First-principles data

the gas-phase dissociation SF2 → SF + F was studied in ωB97M-V//ωB97X-D3(BJ) (remark: not checked against measurements), where its bond dissociation energy at 0 K equals 3.89 eV.
Within scalar-relativistic r2SCAN, the isolated neutral Ar–Zn diatomic system (lowest-lying state found, classical elastic scattering, repulsive part of the interaction, Ar initially at rest, vs. Zn lab kinetic energy) (remark: not checked against measurements) is found to have a nuclear stopping power per unit atomic number density at 264 eV of 418 eV Å², a nuclear stopping power per unit atomic number density at 791 eV of 720 eV Å², a nuclear stopping power per unit atomic number density at 2637 eV of 1250 eV Å² and a nuclear stopping power per unit atomic number density at 7910 eV of 1820 eV Å².
Within optB88-vdW//rev-vdW-DF2, Ru(acac)2(CO) adsorbed on Ru(0001) (acac: acetylacetonate) (remark: the same calculation in rev-vdW-DF2 missed its lab check) is found to have a formation energy referenced to solid Ru and gas-phase CH4, H2O and H2 of 9.04 eV.
the bcc Mo(110) / about 4 Å of melt-quenched Mo2O5 / bcc Mo(110) junction (the lowest in energy of 3 small samples, listed from the bottom up, close-packed rows parallel) was studied in DFT-r2SCAN (remark: a learned potential made the glass; the film has reacted with the leads), where its Bader charge of interlayer O, averaged over atoms equals -1.17 e and its Bader charge of interlayer Mo, averaged over atoms equals 1.27 e.
Within HSE06 on r2SCAN+rVV10 geometries, Yb-doped rocksalt GaN with 4.17% of the cation sites substituted (zero stress, one Ga46Yb2N48 special quasirandom structure (SQS)) (remark: this method missed its lab check; 4f levels left out) is found to have a theoretical energy gap (counting any defect levels) of 1.8 eV.
Within rev-vdW-DF2, atomic I adsorbed on Al-terminated RuAl(100) precovered with 20.5 O per nm² (1.07 nm² cell) (remark: the surface itself rearranges; the layer rearranges into a lower form than its reference; may include a further rebuilding of the surface) is found to have a net adsorbate charge (Bader partitioning of the electron density) of -0.63 e, a Δφ on adsorption of -0.16 eV and an upper end of the adsorbate's harmonic vibrational spectrum of 137 cm-1.
A Zn atom (bonded to 5 O; to 4 O without the defect; 3.67 Å from the defect) at an O vacancy (charge +2; the missing O was bonded to 4 Zn; nearest metals Zn at 2.1 Å, Zn at 2.5 Å, Zn at 2.6 Å, Zn at 2.7 Å and Zn at 3.7 Å) in amorphous ternary oxide containing indium and zinc in a mole ratio of 1 to 5 was studied in HSE06 on r2SCAN geometries (remark: such values missed their lab check; a learned potential made the glass; includes a lasting rearrangement of the glass), where its C_Q(⁶⁷Zn) equals -14.5 MHz.
Within harmonic transition-state theory on rev-vdW-DF2, SiI2N(C(CH3)(NCH3))(CH3)* → Me-amd* + SiI2* on the Co/Si-terminated CoSi(100) surface (Me-amd: N,N'-dimethylacetamidinate) (remark: this method missed its lab check on barriers; further bonds break past the saddle) is found to have a log10(k1/s⁻¹), forward step, T = 200 °C of 12.0, a log10(k1/s⁻¹), forward step, T = 300 °C of 12.2, a log10(k1/s⁻¹), forward step, T = 400 °C of 12.3 and a log10 of the reverse rate constant in s⁻¹ at 300 °C, per site at unit coverages of 3.4.
Within ωB97M-V//ωB97X-D3(BJ), e + PtF6 → F + PtF5+ + 2e (dissociative ionization, gas phase) (remark: not checked against measurements) is found to have a reaction threshold energy from thermochemistry at 0 K of 15.16 eV.
fluorite-type nickel disilicide (no grain boundaries, completely diffuse surface scattering, orientation average) was studied in RPBE + a Boltzmann size-effect model (remark: not checked against measurements; its bulk resistivity comes from a calculation that missed its lab check), where its thin-film resistivity at 295 K and 5 nm thickness equals 24.1 μΩ·cm, its thin-film resistivity at 295 K and 10 nm thickness equals 18.0 μΩ·cm, its thin-film resistivity at 295 K and 20 nm thickness equals 14.7 μΩ·cm and its thin-film resistivity at 295 K and 50 nm thickness equals 12.7 μΩ·cm.
One H2 molecule in amorphous-phase AlN (at the diffusion-path bottleneck for a single cell, surrounding ring of 3 Al and 3 N, nearest atom of the undisturbed glass 1.78 Å from the centre, closest gas–glass pair H–Al at 1.76 Å) was studied in PBE0-D3(BJ) on r2SCAN+rVV10 geometries (remark: not checked against measurements; a learned potential made the glass; for the intact gas, which may also react with the glass), where its activation energy of permeability (peak of the lowest-barrier path across the glass, gas-phase reference) equals 3.67 eV and its bottleneck energy of the easiest diffusion path through the glass, relative to the most stable site equals 3.67 eV.
Within rev-vdW-DF2, the H-transfer step from adsorbed CH3 to the W(110) surface, CH3* → CH2* + H* is found to have a breaking C-H bond distance at the TS of 1.69 angstrom, a magnitude of the imaginary frequency at the transition state in the rigid-slab approximation of 844 cm-1, a net Bader charge of the adsorbate at the transition state of -0.81 e and a zero-point energy contribution to the forward activation barrier of -0.15 eV.
A free-standing 0.64 nm thick (110) film of IrAl [Pm-3m] (3 atomic layers, with 7.9 N atoms/nm² adsorbed in an ordered layer on the top face, 300 K, current along [1-10]) was studied in PBEsol + non-self-consistent spin-orbit coupling on rescaled r2SCAN geometries (remark: not checked against measurements), where its conductance per unit width in the ballistic limit (Fermi energy shifted by -0.2 eV) equals 5.57 G₀/nm, its conductance per unit width in the ballistic limit (Fermi energy shifted by -0.1 eV) equals 5.28 G₀/nm, its conductance per unit width in the ballistic limit (Fermi energy shifted by +0.1 eV) equals 4.62 G₀/nm and its conductance per unit width in the ballistic limit (Fermi energy shifted by +0.2 eV) equals 3.44 G₀/nm.
An O atom (bonded to 1 Al at 1.81 Å and 3 W at 2.03 to 2.15 Å; 3.0 Å from the defect's centre; 1.1 Å outside the electrode's outer plane) at Cl on O's site (1.8 Å into the amorphous Al2O3 from the electrode's outer plane) in a stack of W(110)/a-Al2O3/W(110) MIM structure with 6.2 added oxygen atoms per nm² was studied in r2SCAN ΔSCF (remark: atoms' shifts narrowly missed their lab check; one small model of the interface; the stack has a lower, rebuilt form; includes a wider rearrangement of the stack; atoms move off their sites), where its O 1s chemical shift relative to the same atom in the absence of the defect equals 0.82 eV.
Within HSE06 on r2SCAN geometries, a Zn atom (bonded to 4 O at 1.90 to 2.13 Å) in amorphous ternary oxide containing indium and zinc in a mole ratio of 1 to 1 (defect-free, melt-quenched sample 3) (remark: such values missed their lab check; a learned potential made the glass) is found to have a C_Q(⁶⁷Zn) of 24.5 MHz.
Within ωB97M-V//ωB97X-D3(BJ), the gas-phase dissociation SiCl(OMe)2⁻ → SiCl(OMe)⁻ + OCH3 (remark: not checked against measurements) is found to have a dissociation energy at 0 K of 4.50 eV.
Within LDA on r2SCAN+rVV10 geometries, a free-standing (001) film of 10 cation layers cut from α-PbO2-type (Pbcn) TiO2 (indexed on a 4.5 × 5.5 × 4.9 Å cell, bare) (remark: not checked against measurements; these methods wrongly put other TiO2 phases below rutile) is found to have a relative energy E_rel (bulk P42/mnm rutile = 0) of 196.7 meV per cation and an E_rel of the parent bulk (ref. bulk rutile, P42/mnm) of -28.2 meV per cation.
outward hopping of H at the Al termination of Al3Ti(110) (H coverage 1.4 nm⁻², lowest-energy subsurface site (depth ≤ 2.15 Å) → lowest-energy adsorption site, no tunneling correction) was studied in BEEF-vdW + harmonic transition-state theory on rescaled rev-vdW-DF2 geometries and vibrations (remark: not checked against measurements), where its rate constant at 200 °C expressed as log₁₀(k/s⁻¹) equals 10.2, its rate constant at 300 °C expressed as log₁₀(k/s⁻¹) equals 10.7 and its rate constant at 400 °C expressed as log₁₀(k/s⁻¹) equals 11.0.
Within ωB97X-D3(BJ), gaseous SnMe3(NHtBu) (name: (tert-butylamido)trimethyltin) is found to have a Sn–C distance (center to ligand) of 2.130 angstrom, a d(Sn–N) of 2.031 angstrom, a narrowest C–Sn–C angle of 110 deg, a largest C–Sn–C bond angle of 111 deg, a θ_min(C–Sn–N) of 103 deg and a largest C–Sn–N bond angle of 114 deg.
A C atom (in C2H3O2; bonded to 2 O and C) of reacted acetic acid (split into C2H3O2 (on Ga) and H (on O)) on adsorbate-free β-Ga2O3(010) (coverage 0.73 × 10¹⁴ cm⁻²) was studied in r2SCAN on r2SCAN+rVV10 geometries (remark: the surface is metastable, as it has a lower form; other products may be lower; less sure, as electrons probably drifted into a level that the hole pulls down), where its QTAIM charge of C in the presence of the core hole, including the hole's charge equals 0.47 e and its adsorbate Bader electron gain in the core-hole state (overstates charge transfer) equals 0.38.
Within transition-state theory on HSE06-D3(BJ)//r2SCAN+rVV10, the ligand transfer F* + AlCl(CH3)2 → Cl* + AlF(CH3)2, which hands Cl to a top Al atom (originally bonded to 2 O and 2 F) on amorphous Al2O3 surface with an F coverage of 7.2 nm⁻² (cell area 1.11 nm²) (remark: r2SCAN+rVV10 missed its lab check on barriers; a higher saddle may lie on the way; one patch of a glass that a learned potential made; the products lie above the transition state; the surface is metastable, as it has a lower form) is found to have a log10 of the unimolecular rate constant in s⁻¹ at 150 °C, adsorbed state to transition state of 2.8, a log10 of the unimolecular rate constant in s⁻¹ at 250 °C, adsorbed state to transition state of 4.7 and a log10 of the unimolecular rate constant in s⁻¹ at 350 °C, adsorbed state to transition state of 6.0.
the isolated neutral Ar–Ge diatomic system (different orbitals for different spins, lowest state found) was studied in scalar-relativistic r2SCAN, where its twice the total spin projection (2S_z) at 1.8 Å equals 2, its twice the total spin projection (2S_z) at 2 Å equals 2, its twice the total spin projection (2S_z) at 2.2 Å equals 2, its twice the total spin projection (2S_z) at 2.4 Å equals 2, its twice the total spin projection (2S_z) at 2.6 Å equals 2 and its twice the total spin projection (2S_z) at 2.8 Å equals 2.
Within harmonic transition-state theory on optB88-vdW//rev-vdW-DF2, the CCN* → CN* + C* reaction on aluminum-terminated θ-CuAl2(001) (remark: the same calculation in rev-vdW-DF2 missed its lab check on barriers; the surface itself rearranges; a lower minimum than the products' lies just after the saddle) is found to have a log10 of the reverse rate constant in s⁻¹ at 300 °C, per site at unit coverages of 3.0.
Within DFT-r2SCAN, a Zn atom (bonded to 4 O; to 5 O without the defect; 2.86 Å from the defect) at interstitial H (charge -1; as H on metal; nearest metals Zn at 1.7 Å, In at 1.9 Å, Zn at 2.9 Å, In at 2.9 Å and In at 3.4 Å) in low-density a-InGaZnO4 model with ρ = 5.53 g·cm⁻³ (remark: not checked against measurements; a learned potential made the glass; usually not the lowest form at this charge; without the cell's charged background, about 0.2 eV higher per unit of positive charge; with the core hole its sign may differ) is found to have an initial-state Zn 1s core-level binding energy shift relative to the Zn average in the defect-free film of -0.15 eV and an initial-state chemical shift of the Zn 1s XPS binding energy from the same atom's defect-free value of -0.04 eV.
Within B2GP-PLYP-D3(BJ)//ωB97X-D3(BJ), gaseous GeMe3(NHtBu) (name: (tert-butylamino)trimethylgermane) (remark: not checked against measurements) is found to have a vertical ionization energy of 8.06 eV and an AIE of 7.52 eV.
Within r2SCAN + harmonic transition-state theory, a Ga dangling bond (backed by three N) near the interface of Al2O3 on Al0.25Ga0.75N(0001) (0.9 Å into the Al0.25Ga0.75N from interface 1, the Ga face, (0001), of Al0.25Ga0.75N against Al2O3, total charge 0, reaction: Ga-H + H2O → Ga-OH + H2) (remark: one path at one site in one model; the products have a lower arrangement; only H's modes are counted; no tunnelling; not checked against measurements) is found to have a kinetic isotope effect on the reverse rate constant, kH/kD, at 125 °C of 2.9 and a kinetic isotope effect on the reverse rate constant, kH/kD, at 400 °C of 2.3.
Within B2GP-PLYP-D3(BJ)//ωB97X-D3(BJ), the gas-phase dissociative electron attachment e⁻ + 4-ClC6H4NH2 → C6H5ClN⁻ (SMILES [NH]c1ccc(Cl)cc1) + H (parent molecule: 4-chloroaniline) (remark: not checked against measurements) is found to have a reaction threshold energy from thermochemistry at 0 K of 1.99 eV.
the aqueous cleavage of the Zr-O bond of Zr(OH)3-OSi(OH)3 (a cluster model of a silicate of Zr) by water (3 further explicit waters, in pure water, hydrolysis) was studied in ωB97M-V/SMD//B3LYP-D4 (remark: this method missed its lab check; the metal has fewer neighbors than in many solids, so may react far more easily than its film; the metal may hold too few waters; ωB97M-V's barriers on metals are below measured ones; forms with a further bridge, which can be much lower, were left out), where its contribution of the gas-phase electronic energy to Δ‡G at T = 25 °C equals 49.8 kJ/mol, its implicit solvation contribution to the free energy barrier at 25 °C equals 2.9 kJ/mol, its zero-point energy contribution to the Gibbs free energy of activation at 25 °C equals -1.8 kJ/mol, its ΔH_therm contribution to ΔG‡(25 °C) equals -4.0 kJ/mol and its −TΔS‡ at 25 °C equals 7.8 kJ/mol.
The reaction MoOCl4 → MoOCl4* (with its Mo=O added across a bond of the surface's Si, which opens) on dried amorphous SiO2, with strained, exposed Si and 1.4 free OH per nm² (1.45 nm² cell, gas at 10 Pa) was studied in transition-state theory on HSE06-D3(BJ)//r2SCAN+rVV10 (remark: r2SCAN+rVV10 missed its lab check on sticking probabilities; one patch of a glass that a learned potential made; the product can fall back, so it assumes a further step that takes 1 s; the slab has a lower form; with estimated vibrations), where its log10 of the net turnover frequency in s⁻¹ at 150 °C, neglecting competing reactions equals 2.0, its log10 of the net turnover frequency in s⁻¹ at 250 °C, neglecting competing reactions equals -0.9, its log10 of the net turnover frequency in s⁻¹ at 350 °C, neglecting competing reactions equals -2.9 and its log10 of the net turnover frequency in s⁻¹ at 450 °C, neglecting competing reactions equals -4.4.
the isolated neutral S–Rh diatomic system (lowest electronic state identified) was studied in scalar-relativistic r2SCAN, where its energy of the next electron configuration found above the lowest at 1.2 Å separation equals 0.70 eV, its energy of the next electron configuration found above the lowest at 1.3 Å separation equals 0.32 eV, its energy of the next electron configuration found above the lowest at 1.4 Å separation equals 0.15 eV, its energy of the next electron configuration found above the lowest at 1.5 Å separation equals 0.14 eV, its energy of the next electron configuration found above the lowest at 1.6 Å separation equals 0.22 eV and its energy of the next electron configuration found above the lowest at 1.8 Å separation equals 0.47 eV.
interstitial hydrogen in amorphous indium gallium zinc oxide (In:Ga:Zn = 1:1:4) (site-averaged) was studied in HSE06 (relaxed in HSE06) (remark: a learned potential made the glass; not checked against measurements; leaves out levels buried in the valence band, so may be too shallow; some of its traps are shallow in r2SCAN, and may ionise in a larger cell), where its filled Kohn-Sham defect level relative to the conduction band minimum (charge -1, as a hydroxyl beside two trapped electrons) equals -0.94 eV.
Within r2SCAN on PBEsol geometries, a random distribution of Si on the Ti sublattice of titanium disilicide [#63] (36% of Ti sites, equivalent to 12.1 per 100 total lattice sites) (remark: the lattice partly rebuilt itself on relaxing; not fully relaxed) is found to have an estimated relative weight of Ti states in the Fermi-level PDOS of 63 % and an estimated relative weight of Si states in the Fermi-level PDOS of 37 %.